Computed values

SiC (P63mc), Al migration by the interstitial mechanism, 4H, charge +3 by HSE06 → E_mig within the (0 0 1) plane 2.42 eV
Al2O3, Zr migration by the interstitial mechanism, corundum, charge +2 by r2SCAN (remark: this method missed its lab check) → diffusion barrier along [0 0 1] 2.94 eV